Relaxed structures from a DFT study of interstitial N near the interface of amorphous Al2O3 on amorphous InGa3Zn2O8

They can include metastable forms and reference structures, such as a clean host or a free molecule. Learned potentials proposed many of the starting structures, and made any amorphous part.

A periodic cell (Al52Ga30In10NO158Zn20, charge +1), relaxed in r2SCAN:
271
Lattice="11 0 0 0 11 0 0 0 25.3497" pbc="T T T"
Ga 8.259 3.638 0.012
In 2.399 3.771 0.312
O 7.516 9.229 0.272
Zn 7.019 0.068 0.514
Zn 3.549 0.744 0.669
O 9.065 5.704 0.721
N 8.201 6.587 0.833
Ga 5.447 5.113 0.93
O 5.505 7.133 0.886
Ga 3.403 7.284 1.011
O 5.705 3.113 1.141
O 3.598 5.379 1.17
Ga 8.995 8.547 1.232
O 1.554 7.878 1.271
In 0.233 6.277 1.462
O 0.097 1.057 1.618
O 2.915 2.322 1.725
O 8.767 3.349 1.709
O 3.386 10.174 1.707
Zn 10.681 2.939 1.783
Zn 1.481 9.891 1.785
O 6.218 0.357 2.227
O 8.935 10.227 2.225
O 0.605 4.471 2.494
Ga 5.987 2.097 2.618
O 9.915 7.55 2.621
O 6.062 5.336 2.769
O 3.946 7.835 2.767
Ga 10.22 0.271 3.047
Ga 5.681 7.202 3.043
Zn 7.998 4.206 3.239
O 7.29 8.033 3.167
Ga 3.85 9.856 3.44
Ga 2.798 2.039 3.497
O 0.487 9.89 3.541
In 7.223 10.076 3.555
O 4.624 2.547 3.88
O 7.241 2.503 3.912
O 1.139 6.725 3.905
Zn 4.77 4.578 3.955
Ga 0.019 8.152 3.99
O 2.88 0.359 4.121
O 10.047 1.728 4.205
Ga 1.276 4.803 4.17
Zn 8.578 7.053 4.172
Zn 2.99 7.094 4.376
O 5.382 9.84 4.462
O 1.715 2.909 4.66
O 8.568 5.271 4.661
O 3.121 5.129 4.76
O 5.114 7.206 5.033
O 2.926 8.93 5.034
O 8.603 10.696 4.995
Ga 8.358 1.586 5.12
Zn 1.636 10.435 5.156
O 9.913 7.949 5.474
Ga 5.463 2.45 5.582
O 5.888 4.245 5.674
Zn 10.792 2.804 5.761
O 0.522 4.673 5.897
Ga 4.598 8.843 5.956
O 6.69 1.202 6.11
Zn 4.822 5.891 6.366
O 8.859 2.803 6.491
In 2.447 3.828 6.609
In 7.757 4.842 6.564
Zn 10.748 6.271 6.691
In 9.177 9.602 6.709
O 0.519 10.231 6.654
O 4.046 2.403 6.779
O 4.529 10.45 6.999
O 7.122 9.186 7.221
Ga 6.308 10.819 7.292
O 1.398 7.029 7.406
O 0.972 2.386 7.468
O 9.21 5.805 7.636
O 6.277 6.096 7.651
Zn 1.494 0.514 7.821
O 3.691 5.089 7.755
O 4.21 8.065 7.777
Ga 0.903 8.704 7.758
O 8.974 0.212 8.147
In 8.082 2.125 8.431
O 10.15 8.696 8.389
Ga 4.498 1.904 8.484
O 6.165 1.105 8.695
O 7.139 3.982 8.729
Zn 2.936 6.711 8.695
Ga 3.875 9.811 8.688
In 6.193 7.861 8.801
O 2.014 9.621 8.84
Ga 5.411 4.849 8.881
O 3.194 0.75 8.96
Ga 0.378 2.727 9.223
Zn 8.854 5.065 9.358
O 9.635 3.186 9.533
O 4.575 3.295 9.69
O 5.456 9.665 9.695
O 0.272 0.892 9.792
O 1.649 3.951 9.787
Ga 9.522 7.863 9.876
Ga 9.617 10.951 9.877
O 4.867 6.297 9.964
O 7.79 7.325 9.999
Zn 1.948 0.104 10.419
O 10.073 6.223 10.469
Zn 6.296 0.202 10.576
O 8.199 0.984 10.599
O 2.11 6.976 10.574
Ga 3.119 3.35 10.812
O 9.845 9.438 10.957
In 0.822 5.414 11.162
O 3 9.815 11.319
O 2.477 1.792 11.565
In 9.139 2.571 11.675
Zn 7.875 6.328 11.748
Ga 4.461 6.375 11.765
Ga 2.209 8.303 11.891
O 5.311 1.021 12.048
O 10.994 3.537 11.963
O 3.506 4.702 12.028
O 8.188 4.445 12.105
O 6.098 6.901 12.414
Zn 3.688 0.15 12.558
O 10.299 1.097 12.826
Ga 1.083 1.578 12.815
Ga 9.872 9.09 12.817
O 3.501 7.474 12.968
O 8.513 7.841 12.971
O 0.65 8.333 12.991
O 0.659 5.642 13.277
Ga 6.173 1.874 13.388
O 1.957 0.076 13.502
Ga 6.748 8.252 13.529
O 8.021 2.124 13.62
O 5.974 3.687 13.641
Al 0.059 4.064 13.68
Al 7.812 4.097 13.811
Zn 4.094 4.15 13.754
O 6.572 10.048 13.762
O 1.282 2.867 14.08
Al 0.721 7.059 14.263
O 9.719 10.033 14.392
Ga 9.445 0.953 14.581
O 9.544 4.048 14.575
O 7.5 5.61 14.775
Al 3.754 7.513 14.818
O 4.219 5.715 15.005
O 5.522 1.374 15.102
O 5.787 7.628 15.08
O 3.367 9.321 15.068
Al 1.993 10.482 15.142
O 2.103 6.803 15.265
O 10.344 7.287 15.301
Al 6.49 10.86 15.297
O 3.301 3.441 15.491
Al 5.889 5.799 15.616
Al 8.787 6.496 15.711
Al 1.45 2.519 15.849
O 8.089 0.364 15.908
O 10.546 1.917 15.888
Al 2.565 5.137 15.868
Al 9.959 9.004 15.882
O 2.291 0.966 16.036
O 0.856 4.292 16.129
O 8.293 8.227 16.075
O 0.666 9.672 16.055
Al 4.808 2.71 16.15
Al 9.871 3.592 16.392
O 5.853 4.133 16.473
O 5.755 9.831 16.498
Al 6.611 8.238 16.711
Al 4.085 9.395 16.706
O 8.159 2.874 16.927
O 9.038 5.196 16.918
O 4.103 7.678 16.97
O 6.737 6.389 17.169
Al 7.384 4.418 17.349
Al 8.058 1.218 17.47
O 4.361 1.944 17.635
O 2.702 5.332 17.605
O 2.923 10.201 17.637
O 1.602 2.543 17.807
Al 1.163 9.628 17.8
Al 2.728 1.028 17.91
Al 2.951 7.007 18.118
Al 1.252 4.369 18.22
O 1.476 7.957 18.24
O 10.281 9.125 18.19
O 6.617 0.642 18.326
O 10.355 3.476 18.254
O 6.932 8.576 18.434
O 9.434 0.83 18.515
O 0.967 0.225 18.623
Al 10.998 1.825 18.588
O 0.187 5.739 18.614
Al 7.339 6.882 18.896
Al 9.546 5.067 19.005
Al 10.827 7.445 18.979
O 7.6 4.744 19.083
O 9.066 6.866 19.103
Al 5.185 1.557 19.175
Al 6.47 10.089 19.363
Al 9.549 10.267 19.392
O 3.471 0.929 19.651
O 3.595 6.83 19.727
O 4.823 9.368 19.651
O 1.981 4.278 19.995
O 5.973 2.932 20.11
O 6.074 6.468 20.061
O 8.034 10.062 20.245
O 0.538 1.924 20.309
Al 1.074 0.174 20.516
Al 6.214 4.728 20.457
O 5.781 0.464 20.611
Al 4.997 7.841 20.61
O 2.173 9.737 20.592
Al 3.032 5.521 20.735
O 0.235 7.488 20.707
Al 3.841 10.47 20.658
O 9.814 4.773 20.798
O 10.52 10.38 20.829
Al 1.405 3.116 21.207
Al 6.572 1.825 21.429
O 4.49 4.727 21.409
Al 1.788 8.149 21.53
Al 0.176 5.846 21.618
O 6.321 8.544 21.654
O 8.275 2.211 21.916
O 1.948 6.278 21.877
O 3.68 8.18 21.862
Al 7.705 9.501 21.898
Al 8.824 3.958 22.018
O 7.242 4.82 21.976
O 2.835 2.511 22.099
O 1.157 0.388 22.33
O 0.6 4.063 22.419
O 3.97 10.959 22.474
Al 4.22 3.459 22.609
Al 10.746 10.196 22.638
O 9.207 9.075 22.731
O 5.676 2.451 22.819
O 7.157 10.995 22.896
Al 2.607 0.981 23.003
O 0.868 8.778 23.024
O 10.301 6.144 23.134
Al 8.471 1.198 23.423
Al 6.766 5.73 23.416
Al 4.203 7.904 23.472
Al 5.414 10.734 23.478
O 5.309 6.587 23.691
Al 9.503 7.592 23.664
O 10.034 0.507 23.83
O 9.218 3.896 23.782
Al 10.962 4.389 24.021
O 7.789 7.085 23.987
O 5.309 9.133 24.165
O 4.109 3.56 24.368
O 2.903 7.894 24.628
O 2.255 1.301 24.661
Al 5.694 2.592 24.707
O 7.589 1.892 24.824
O 6.665 4.527 24.781
Al 1.158 8.534 24.812
O 5.234 0.81 24.898
Al 6.444 7.973 24.936
Al 0.461 0.971 25.131
O 0.268 2.866 25.108
O 1.021 5.307 25.117
O 10.319 8.032 25.195
O 0.906 10.209 25.327

A periodic cell (Al52Ga30In10NO158Zn20, charge +2, net moment 1 μB), relaxed in r2SCAN:
271
Lattice="11 0 0 0 11 0 0 0 25.3497" pbc="T T T"
O 7.832 9.373 0.222
In 2.396 3.881 0.347
O 0.337 10.021 0.281
Zn 7.128 0.144 0.559
Zn 3.561 0.737 0.674
O 5.58 7.152 0.741
Ga 5.474 5.147 0.902
Ga 3.529 7.356 0.96
Ga 9.604 9.192 0.975
O 5.753 3.09 1.105
O 3.638 5.436 1.115
N 8.108 6.853 1.184
O 1.658 7.906 1.243
O 8.745 5.946 1.516
O 8.878 3.486 1.57
In 0.267 6.399 1.55
O 0.196 1.172 1.671
O 2.943 2.342 1.671
Zn 10.765 3.044 1.663
O 3.363 10.17 1.729
Zn 1.5 9.859 1.871
O 6.164 0.315 2.212
O 8.972 10.579 2.187
O 10.038 7.967 2.417
O 0.653 4.54 2.473
Ga 5.987 2.077 2.599
O 6.054 5.367 2.743
O 4.038 7.828 2.739
Ga 10.296 0.462 3.135
Zn 8.059 4.2 3.188
Ga 5.711 7.197 3.223
O 7.343 8.012 3.185
Ga 3.928 9.908 3.443
Ga 2.811 2.064 3.454
In 7.305 10.085 3.503
O 0.512 10.031 3.619
O 7.332 2.494 3.775
O 4.642 2.575 3.843
Zn 4.757 4.59 3.927
O 1.02 6.793 3.853
Ga 10.952 8.289 3.985
O 2.974 0.409 4.145
Ga 1.284 4.825 4.173
O 10.058 1.867 4.301
Zn 2.906 7.154 4.261
Zn 8.515 7.115 4.37
O 5.464 9.787 4.438
O 1.783 2.97 4.633
O 8.538 5.292 4.634
O 3.115 5.245 4.695
O 2.979 8.943 4.976
O 8.647 10.742 4.971
Ga 8.321 1.623 5.115
O 5.202 7.197 5.082
Zn 1.733 10.48 5.201
O 9.872 8.019 5.464
Ga 5.378 2.446 5.588
O 5.855 4.228 5.645
Zn 10.708 2.884 5.869
O 0.52 4.699 5.89
O 6.625 1.184 5.992
Ga 4.627 8.827 5.95
Zn 4.764 5.875 6.366
O 8.763 2.825 6.521
In 2.408 3.824 6.631
In 7.71 4.833 6.558
In 9.177 9.67 6.727
O 0.559 10.246 6.658
O 3.993 2.397 6.789
Zn 10.763 6.27 6.764
O 4.503 10.448 6.96
O 7.12 9.218 7.194
Ga 6.279 10.839 7.241
O 1.406 7.053 7.386
O 0.926 2.42 7.486
O 9.184 5.795 7.6
O 6.244 6.088 7.635
O 3.652 5.087 7.752
O 4.21 8.063 7.755
Ga 0.902 8.72 7.776
Zn 1.451 0.54 7.86
O 9.002 0.253 8.156
O 10.14 8.697 8.374
Ga 4.477 1.911 8.495
In 8.069 2.145 8.492
O 6.155 1.121 8.642
Zn 2.93 6.72 8.716
Ga 3.865 9.812 8.666
O 7.125 4.006 8.758
In 6.191 7.863 8.786
O 3.179 0.742 8.944
Ga 5.4 4.857 8.899
O 2.017 9.599 8.877
Ga 0.368 2.747 9.27
Zn 8.827 5.103 9.357
O 9.627 3.213 9.549
O 4.559 3.301 9.69
O 5.458 9.68 9.655
O 0.286 0.896 9.79
O 1.651 3.967 9.794
Ga 9.516 7.884 9.885
Ga 9.621 10.971 9.897
O 4.845 6.31 9.956
O 7.792 7.3 9.969
Zn 1.97 0.099 10.439
O 10.086 6.237 10.437
Zn 6.283 0.2 10.564
O 8.185 1.006 10.585
O 2.104 6.979 10.577
Ga 3.11 3.354 10.828
O 9.833 9.45 10.961
In 0.813 5.425 11.178
O 3.025 9.806 11.328
O 2.47 1.788 11.559
In 9.137 2.582 11.696
Zn 7.866 6.33 11.752
Ga 4.452 6.375 11.769
Ga 2.209 8.305 11.898
O 5.311 1.02 12.036
O 10.995 3.54 11.965
O 3.508 4.702 12.034
O 8.185 4.452 12.107
O 6.092 6.909 12.399
Zn 3.708 0.128 12.579
O 10.296 1.08 12.815
Ga 1.083 1.56 12.819
Ga 9.87 9.09 12.834
O 3.492 7.464 12.974
O 8.505 7.846 12.955
O 0.645 8.328 12.99
O 0.657 5.64 13.286
Ga 6.171 1.867 13.386
O 1.964 0.06 13.496
Ga 6.741 8.247 13.534
O 8.019 2.117 13.614
O 5.971 3.68 13.633
Al 0.066 4.059 13.692
Zn 4.092 4.14 13.762
Al 7.806 4.093 13.812
O 6.552 10.042 13.754
O 1.284 2.851 14.075
Al 0.718 7.058 14.274
O 9.717 10.024 14.412
Ga 9.441 0.938 14.584
O 9.541 4.035 14.571
O 7.496 5.603 14.773
Al 3.75 7.498 14.823
O 4.211 5.702 15.009
O 5.509 1.362 15.093
O 5.778 7.613 15.078
O 3.374 9.308 15.067
Al 1.999 10.467 15.137
O 2.099 6.796 15.275
O 10.338 7.278 15.308
Al 6.477 10.847 15.295
O 3.293 3.428 15.495
Al 5.883 5.783 15.616
Al 8.783 6.485 15.713
Al 1.455 2.506 15.846
O 8.074 0.358 15.9
O 10.545 1.902 15.885
Al 2.557 5.126 15.876
Al 9.957 8.99 15.916
O 2.293 0.95 16.032
O 0.679 9.647 16.042
O 0.85 4.278 16.116
O 8.282 8.213 16.068
Al 4.801 2.694 16.151
Al 9.868 3.579 16.386
O 5.848 4.114 16.466
O 5.756 9.813 16.502
Al 6.607 8.217 16.711
Al 4.087 9.375 16.709
O 8.154 2.862 16.923
O 9.036 5.184 16.92
O 4.097 7.66 16.98
O 6.733 6.367 17.167
Al 7.377 4.404 17.344
Al 8.044 1.207 17.462
O 4.359 1.925 17.636
O 2.691 5.313 17.616
O 2.927 10.185 17.639
O 1.6 2.524 17.803
Al 1.171 9.607 17.78
Al 2.729 1.011 17.905
Al 2.943 6.989 18.128
O 10.259 9.099 18.137
O 10.355 3.459 18.241
Al 1.243 4.344 18.23
O 1.467 7.943 18.246
O 6.61 0.617 18.326
O 6.931 8.546 18.434
O 9.422 0.807 18.499
O 0.955 0.197 18.602
Al 10.988 1.803 18.566
O 0.184 5.721 18.628
Al 7.33 6.848 18.9
Al 9.538 5.044 18.995
Al 10.824 7.427 18.984
O 7.595 4.729 19.078
O 9.061 6.848 19.121
Al 5.182 1.53 19.174
Al 6.462 10.062 19.346
Al 9.527 10.235 19.354
O 3.467 0.905 19.655
O 3.568 6.813 19.748
O 4.827 9.336 19.653
O 1.952 4.246 20.014
O 5.996 2.893 20.101
O 6.051 6.428 20.052
O 8.025 10.03 20.236
O 0.52 1.892 20.289
Al 1.057 0.141 20.48
Al 6.201 4.69 20.454
O 5.77 0.434 20.617
Al 4.989 7.805 20.612
O 2.169 9.717 20.588
Al 3.021 5.484 20.739
O 0.248 7.475 20.718
Al 3.843 10.437 20.657
O 9.819 4.722 20.778
O 10.504 10.321 20.791
Al 1.397 3.056 21.215
O 4.453 4.612 21.346
Al 6.561 1.8 21.427
Al 1.82 8.131 21.537
Al 0.19 5.802 21.577
O 6.334 8.472 21.664
O 8.266 2.191 21.919
O 1.954 6.262 21.895
O 3.695 8.202 21.872
Al 7.706 9.449 21.877
Al 8.822 3.949 22.015
O 7.24 4.8 21.981
O 2.792 2.426 22.166
O 1.103 0.368 22.283
O 0.621 4.047 22.412
O 3.976 10.9 22.488
Al 4.182 3.409 22.606
Al 10.733 10.153 22.589
O 9.209 9.01 22.732
O 5.665 2.433 22.832
O 7.164 10.952 22.875
Al 2.564 0.852 23.015
O 10.252 6.062 23.069
O 0.906 8.815 23.064
Al 8.467 1.147 23.382
Al 6.693 5.743 23.385
O 5.112 6.335 23.469
Al 4.293 7.841 23.453
Al 5.431 10.671 23.474
Al 9.458 7.488 23.63
O 10.022 0.467 23.841
O 9.24 3.829 23.793
Al 10.969 4.374 24
O 7.742 7.048 24.036
O 5.457 9.055 24.166
O 4.034 3.441 24.383
O 2.969 7.981 24.605
O 2.141 0.774 24.693
Al 5.611 2.51 24.702
O 7.572 1.825 24.797
O 6.693 4.59 24.805
Al 1.165 8.454 24.813
O 5.217 0.743 24.897
O 0.428 2.825 25.033
O 10.361 7.795 25.133
Al 6.679 8.12 25.064
Al 0.399 0.921 25.178
O 0.908 5.334 25.177
Ga 8.184 3.539 25.283

A periodic cell (Al52Ga30In10NO158Zn20, charge +2, net moment 1 μB), relaxed in r2SCAN:
271
Lattice="11 0 0 0 11 0 0 0 25.3497" pbc="T T T"
O 7.855 9.273 0.252
O 0.335 10.005 0.292
In 2.413 3.869 0.362
Zn 7.225 0.09 0.606
Zn 3.581 0.73 0.661
N 9.103 5.709 0.835
O 5.686 7.108 0.804
Ga 5.51 5.136 0.896
Ga 3.517 7.338 0.967
Ga 9.607 9.129 1.01
O 5.774 3.095 1.117
O 3.675 5.433 1.122
O 1.644 7.889 1.244
O 8.211 6.275 1.321
In 0.302 6.34 1.537
O 8.903 3.756 1.554
O 0.133 1.169 1.66
O 2.962 2.325 1.675
Zn 10.752 3.038 1.688
O 3.37 10.161 1.711
Zn 1.513 9.864 1.854
O 6.164 0.29 2.201
O 8.952 10.548 2.173
O 0.754 4.486 2.444
O 9.99 7.855 2.449
Ga 5.974 2.047 2.59
O 4.045 7.83 2.716
O 6.072 5.336 2.766
Ga 10.27 0.43 3.139
Zn 7.916 4.263 3.224
Ga 5.731 7.197 3.169
O 7.305 8.07 3.232
Ga 3.913 9.895 3.432
Ga 2.814 2.058 3.458
O 0.498 9.998 3.581
In 7.274 10.099 3.551
O 7.388 2.467 3.687
O 1.071 6.757 3.818
O 4.657 2.553 3.853
Zn 4.754 4.575 3.93
Ga 0.004 8.246 3.968
O 2.939 0.392 4.115
Ga 1.309 4.8 4.168
Zn 8.612 7.111 4.165
O 10.083 1.871 4.274
Zn 2.957 7.127 4.273
O 5.422 9.825 4.464
O 8.585 5.317 4.621
O 1.79 2.947 4.651
O 3.127 5.207 4.712
O 8.688 10.758 4.945
O 5.13 7.196 5.043
O 2.948 8.936 4.963
Ga 8.345 1.645 5.087
Zn 1.707 10.476 5.182
O 9.919 7.992 5.443
Ga 5.389 2.449 5.601
O 5.903 4.221 5.622
O 6.644 1.179 5.948
Zn 10.733 2.879 5.856
O 0.531 4.702 5.878
Ga 4.599 8.835 5.944
Zn 4.797 5.875 6.354
O 8.778 2.839 6.495
In 7.75 4.873 6.541
In 2.418 3.835 6.641
O 0.554 10.247 6.648
Zn 10.762 6.301 6.701
In 9.199 9.657 6.698
O 4.008 2.409 6.796
O 4.507 10.458 6.963
O 7.139 9.228 7.171
Ga 6.29 10.843 7.214
O 1.42 7.052 7.372
O 0.943 2.417 7.48
O 9.223 5.797 7.609
O 6.268 6.098 7.619
O 3.683 5.092 7.745
O 4.221 8.071 7.751
Ga 0.915 8.717 7.761
Zn 1.466 0.535 7.853
O 9.021 0.254 8.13
O 10.153 8.698 8.363
Ga 4.497 1.913 8.499
In 8.09 2.15 8.467
O 6.178 1.127 8.613
O 7.145 4.011 8.748
Zn 2.944 6.721 8.702
Ga 3.879 9.822 8.669
In 6.209 7.875 8.769
Ga 5.424 4.862 8.891
O 2.025 9.618 8.851
O 3.197 0.751 8.952
Ga 0.385 2.744 9.264
Zn 8.849 5.093 9.352
O 9.642 3.207 9.539
O 5.476 9.685 9.648
O 4.582 3.306 9.69
O 0.298 0.895 9.782
O 1.669 3.965 9.784
O 4.865 6.315 9.946
Ga 9.528 7.88 9.869
Ga 9.635 10.963 9.87
O 7.8 7.315 9.962
Zn 1.978 0.102 10.435
O 10.082 6.237 10.451
Zn 6.31 0.201 10.55
O 8.202 1 10.569
O 2.107 6.981 10.558
Ga 3.128 3.354 10.823
O 9.851 9.448 10.946
In 0.823 5.424 11.165
O 3.035 9.801 11.31
O 2.488 1.789 11.557
In 9.152 2.571 11.685
Zn 7.896 6.326 11.74
Ga 4.481 6.37 11.761
Ga 2.225 8.298 11.886
O 5.331 1.013 12.025
O 0.01 3.534 11.95
O 3.528 4.702 12.028
O 8.202 4.443 12.1
O 6.118 6.894 12.398
Zn 3.726 0.121 12.563
O 10.315 1.077 12.81
Ga 1.102 1.553 12.817
Ga 9.888 9.087 12.817
O 8.525 7.842 12.948
O 3.513 7.461 12.959
O 0.663 8.323 12.981
O 0.669 5.634 13.274
Ga 6.187 1.858 13.379
O 1.985 0.053 13.489
Ga 6.762 8.239 13.528
O 8.036 2.107 13.607
O 5.988 3.671 13.628
Al 0.076 4.051 13.676
O 6.568 10.033 13.749
Zn 4.11 4.134 13.754
Al 7.822 4.086 13.804
O 1.295 2.849 14.071
Al 0.733 7.05 14.262
O 9.732 10.018 14.398
Ga 9.456 0.932 14.577
O 9.558 4.027 14.565
O 7.513 5.594 14.77
Al 3.767 7.491 14.81
O 4.229 5.695 15.002
O 5.526 1.353 15.087
O 5.795 7.606 15.073
O 3.388 9.298 15.061
Al 2.014 10.458 15.131
O 2.116 6.787 15.262
O 10.354 7.269 15.298
Al 6.493 10.838 15.289
O 3.31 3.421 15.488
Al 5.899 5.776 15.611
Al 8.8 6.475 15.709
Al 1.469 2.499 15.841
O 8.09 0.347 15.896
O 10.56 1.893 15.88
Al 2.574 5.119 15.869
Al 9.971 8.982 15.897
O 2.307 0.941 16.025
O 0.69 9.639 16.037
Al 4.816 2.686 16.145
O 0.868 4.27 16.121
O 8.299 8.205 16.063
Al 9.886 3.569 16.381
O 5.863 4.107 16.462
O 5.771 9.806 16.497
Al 6.623 8.21 16.706
Al 4.102 9.366 16.702
O 8.17 2.851 16.918
O 9.053 5.173 16.916
O 4.117 7.652 16.978
O 6.75 6.36 17.163
Al 7.394 4.394 17.337
Al 8.06 1.196 17.46
O 4.375 1.913 17.629
O 2.711 5.306 17.61
O 2.94 10.174 17.631
O 1.615 2.513 17.8
Al 1.183 9.596 17.776
Al 2.743 0.999 17.9
Al 2.962 6.981 18.125
O 10.278 9.088 18.145
O 10.37 3.448 18.238
Al 1.263 4.335 18.223
O 1.485 7.933 18.244
O 6.627 0.608 18.328
O 6.948 8.539 18.431
O 9.437 0.795 18.5
O 0.972 0.187 18.601
Al 0.004 1.792 18.564
O 0.204 5.71 18.629
Al 7.347 6.84 18.895
Al 9.556 5.033 18.988
Al 10.841 7.417 18.983
O 7.608 4.716 19.073
O 9.077 6.835 19.115
Al 5.194 1.52 19.168
Al 6.478 10.053 19.347
Al 9.54 10.223 19.357
O 3.483 0.895 19.651
O 3.588 6.802 19.745
O 4.844 9.328 19.657
O 1.982 4.232 20.006
O 6.069 6.421 20.05
O 5.998 2.885 20.099
O 8.037 10.018 20.243
O 0.538 1.881 20.287
Al 6.215 4.68 20.443
Al 1.075 0.129 20.479
O 5.78 0.424 20.622
Al 5.004 7.797 20.611
O 2.191 9.708 20.592
Al 3.039 5.474 20.738
O 0.26 7.467 20.718
Al 3.866 10.434 20.665
O 9.836 4.71 20.772
O 10.521 10.311 20.79
Al 1.422 3.044 21.207
Al 6.565 1.794 21.426
O 4.473 4.614 21.364
Al 1.833 8.121 21.535
Al 0.207 5.791 21.575
O 6.341 8.46 21.674
O 8.272 2.167 21.912
O 1.969 6.255 21.887
O 3.709 8.184 21.875
Al 7.716 9.436 21.885
Al 8.833 3.924 21.991
O 7.254 4.783 21.964
O 2.812 2.408 22.162
O 1.12 0.354 22.283
O 0.65 4.039 22.402
O 3.994 10.888 22.504
Al 4.195 3.396 22.612
Al 10.748 10.139 22.588
O 9.224 8.995 22.729
O 5.685 2.425 22.839
O 7.181 10.934 22.899
Al 2.575 0.841 23.022
O 10.281 6.051 23.075
O 0.924 8.803 23.068
Al 8.484 1.135 23.386
Al 6.701 5.723 23.366
O 5.133 6.347 23.527
Al 4.302 7.845 23.459
Al 5.448 10.671 23.503
Al 9.459 7.469 23.626
O 10.039 0.45 23.835
O 9.271 3.796 23.752
Al 10.997 4.375 23.989
O 7.75 7.02 24.006
O 5.465 9.048 24.189
O 4.04 3.429 24.387
O 2.985 7.979 24.622
O 2.135 0.778 24.7
Al 5.63 2.527 24.71
O 7.641 1.802 24.845
O 6.674 4.517 24.751
Al 1.165 8.442 24.817
O 5.242 0.758 24.907
Al 6.687 8.071 25.038
O 0.405 2.827 25.051
O 0.986 5.328 25.137
O 10.361 7.787 25.132
Al 0.387 0.917 25.177
Ga 8.216 3.548 25.236
